{"compound": "InCuAu", "space_group": "No. 63", "method": "LDA (VWN)", "density of states within about 0.2 eV of the Fermi level [states/eV per atom]": 0.280}
{"compound": "(100)-oriented orthorhombic NiTiSi surface", "space_group": "No. 62", "system": "9.1-Å-thick slab", "method": "PBEsol", "density of states within about 0.2 eV of the Fermi level [states/eV per atom]": 0.659}
{"compound": "FeCo3", "space_group": "P2/m", "method": "PBEsol", "density of states within about 0.2 eV of the Fermi level [states/eV per atom]": 1.032, "spin polarisation near the Fermi level [%]": -57.23, "largest spin moment on one atom [μB]": 2.465}
{"compound": "Nb2Cr2CN", "space_group": "P21/m", "system": "(010) surface, 4.6 Å film", "method": "PBEsol", "remark": "doubtful", "density of states within about 0.2 eV of the Fermi level [states/eV per atom]": 0.768, "spin polarisation near the Fermi level [%]": 29.54, "largest spin moment on one atom [μB]": 1.927}
{"compound": "TaHfTe4", "space_group": "No. 10", "system": "atomically thin sheet, number of layers: 2", "method": "PBE+rVV10L", "density of states within about 0.2 eV of the Fermi level [states/eV per atom]": 0.516}
{"compound": "Nb", "system": "(001) film, about 10 Å thick, with Ti for the outermost Nb", "method": "PBE", "density of states within about 0.2 eV of the Fermi level [states/eV per atom]": 1.294}
{"compound": "(100)-oriented TiHfN surface", "space_group": "No. 31", "system": "9.4-Å-thick slab", "method": "PBEsol", "density of states within about 0.2 eV of the Fermi level [states/eV per atom]": 0.792}
{"compound": "NiSbSe", "space_group": "P213", "system": "(001) surface, 12.1 Å film", "method": "r²SCAN", "density of states within about 0.2 eV of the Fermi level [states/eV per atom]": 0.420}
{"compound": "TiNbGe2", "space_group": "Cmmm", "method": "PBE", "density of states within about 0.2 eV of the Fermi level [states/eV per atom]": 0.573}
{"compound": "(010)-oriented NiPdSi2 surface", "space_group": "No. 59", "system": "8.2-Å-thick slab", "method": "r²SCAN", "density of states within about 0.2 eV of the Fermi level [states/eV per atom]": 0.297}
{"compound": "(001)-oriented Co surface", "space_group": "No. 225", "system": "13.9-Å-thick slab", "method": "r²SCAN", "density of states within about 0.2 eV of the Fermi level [states/eV per atom]": 0.670, "spin polarisation near the Fermi level [%]": -61.85, "largest spin moment on one atom [μB]": 2.010}
{"compound": "ordered Hf0.5Ti0.5Si2", "space_group": "No. 22", "method": "AM05", "density of states within about 0.2 eV of the Fermi level [states/eV per atom]": 0.335}
{"compound": "HfZr", "space_group": "P-6m2", "system": "(11-20) surface, 9.5 Å film", "method": "PBEsol", "remark": "doubtful", "density of states within about 0.2 eV of the Fermi level [states/eV per atom]": 0.901}
{"compound": "Cu3Ni2", "system": "(001) slab, ~12 Å thick ({110} of the parent cubic lattice)", "method": "vdW-DF-C09", "remark": "doubtful", "density of states within about 0.2 eV of the Fermi level [states/eV per atom]": 0.872}
{"compound": "CaSi2", "system": "(11-20) slab, ≈8 Å thick, Ca → Y substitution at the outermost Ca sites", "method": "PBE", "density of states within about 0.2 eV of the Fermi level [states/eV per atom]": 0.499}
{"compound": "LuZrSb", "space_group": "I4/mmm", "system": "(100) surface, 8.5 Å film", "method": "PBE", "density of states within about 0.2 eV of the Fermi level [states/eV per atom]": 1.163}